DFT results

We ran GW (G0W0 from PBE) on 3C-SiC [F-43m, cubic] ((111)-plane biaxial strain: -0.5%) and found that its computed electronic band gap is 2.11 eV. In experiments on unstrained SiC (3C, F-43m), the band gap is 2.36 eV (300 K).